B24Ca12GeO72Ti11 (P-1, no. 2)
functional: HSE
calculated E_gap: 4.95 eV

Na2Se3Sn (P21/c, no. 14)
functional: r²SCAN+rVV10
K_0: 18 GPa

Cu8Ga (I4/mmm), (411) surface
functional: r²SCAN+rVV10
specific surface energy: 1.90 J/m^2

CdIn4Sb4Se (R3m)
functional: r²SCAN+rVV10
theoretical density: 5.64 g/cc
formation energy with respect to competing phases: 18 meV/atom
cohesive energy: 2.87 eV atom⁻¹

AuGaSr (Imm2, no. 44)
functional: r²SCAN+rVV10
ΔH_f: -0.71 eV atom⁻¹

GaInS2Se (Cmc21, no. 36)
functional: HSE
ΔH_f: -0.72 eV atom⁻¹

N6TaTi5 (C2/m, no. 12)
functional: r²SCAN
elongation of the equilibrium crystal shape: 1.01
flatness of the Wulff polyhedron: 1
surface area fraction of the dominant form on the equilibrium crystal shape: 67 %
Wulff-averaged surface energy: 1.46 J/m^2
E_form (5 nm NP): -1.675 eV atom⁻¹
sphericity of the Wulff shape: 0.81

ScTe (P63/mmc)
functional: GGA-PBEsol
K_0: 72 GPa

CoCuLi2O4 (P2/m, no. 10), (111) surface
functional: r²SCAN
r2SCAN E_ads(H2, molecular): -0.11 eV

Ti3Cd3O (Fd-3m)
functional: r²SCAN
ΔH_f: -0.69 eV atom⁻¹

HfTa4Mo5 (P4/mmm)
functional: r²SCAN
G: 61 GPa
E-modulus: 167 GPa

C2CoSm (Cc, no. 9)
functional: r²SCAN+rVV10
remark: 4f moments left out; the magnetic order is undecided
highest magnetic moment on any atom: 0.29 μB
magnetization: 0.00 T
magnitude of the spin polarization at the Fermi level: 0.00 %
lowest energy among non-FM spin configurations, referenced to FM: -3 meV per magnetic atom

CaF6NaY (P3, no. 143)
functional: HSE
calculated minimum vertical gap between the valence and conduction bands: 9.97 eV

Ag8Sn3 (C2/m, no. 12)
functional: r²SCAN
magnetic moment: 0.00 μ_B/atom

Cu2LiS2 (P-3m1, no. 164), (10-11) surface
functional: r²SCAN
E_vac − E_F: 5.31 eV

Hf7MgO16Sr (P1, no. 1)
functional: PBE0
calculated E_gap: 6.34 eV

CdGaSbTe (R3m), start: r²SCAN
functional: G0W0 from r²SCAN
lowest direct E_g^QP (G0W0 from r2SCAN): 0.61 eV
r2SCAN-based G0W0 direct–fundamental gap difference: 0.00 eV

As12Ge8IrP4Zn7 (P1, no. 1)
functional: r²SCAN
G: 31 GPa
E-modulus: 81 GPa

Gd2MgIrO6 (P21/c)
functional: r²SCAN
ΔH_f: -2.76 eV atom⁻¹

Hf2Ti3Ga4 (Cmcm)
functional: r²SCAN
theoretical density: 8.37 g/cc
formation energy with respect to competing phases: 60 meV/atom
cohesive energy: 4.74 eV atom⁻¹
density of states at the Fermi level: 0.60 per eV per atom

Al2NiO4 (Imma, no. 74), (103) surface
functional: r²SCAN+U
remark: may be polar
specific surface energy: 1.83 J/m^2

Ag2MgSiTe4 (I-42m)
functional: r²SCAN+rVV10
G: 14 GPa
E-modulus: 37 GPa

NbNi6Sc (P63/mmc, no. 194), (0001) surface
functional: RPBE
remark: on the ScNi3 side of (0001), with the saddle 0.07 eV below the gas
dissociative adsorption barrier of gas-phase H2O (RPBE): 0.00 eV

Zr4Cu3 (I4/mmm), (110) surface
functional: r²SCAN
remark: on (110), next to Zr
H2O dissociated-state energy with the fragments next to each other (r2SCAN meta-GGA): -3.56 eV

ZnIn3AsSe4 (P1)
functional: r²SCAN+rVV10
magnetic moment: 0.00 μ_B/atom

Al2CuTa (P4/mmm, no. 123)
functional: r²SCAN
theoretical density: 8.44 g/cc
cohesive energy: 5.05 eV atom⁻¹
density of states at the Fermi level: 0.244 per eV per atom

Al31Bi16Sb16Ti (C2, no. 5)
functional: HSE
calculated E_gap: 1.34 eV

AlAsO4 (P3121)
functional: r²SCAN+rVV10
theoretical density: 3.45 g/cc
formation energy with respect to competing phases: 35 meV/atom
cohesive energy: 5.24 eV atom⁻¹
experiment: density = 3.359 g/cm³ (trigonal)

Ga13Nb5 (Cmmm, no. 65), (151) surface
functional: r²SCAN
E_vac − E_F: 4.28 eV

calcite-type AlBO3, gap: HSE06, wavelength: 193, thickness: 500
functional: r²SCAN with independent particles and HSE06's gap, where absorption reaches 1 per μm
remark: by direct transitions alone, 0.59 eV above the indirect gap
absorption onset (α = 1 μm⁻¹): 8.53 eV

GaInO2 (Ima2, no. 46)
functional: an optimally tuned hybrid (PBE-based, with a spin-orbit correction)
calculated optimally tuned hybrid-functional separation between the lowest direct gap and the fundamental gap: 0.68 eV

Hf5Sn2 (R-3m, no. 166)
functional: r²SCAN
G: 37 GPa
E-modulus: 100 GPa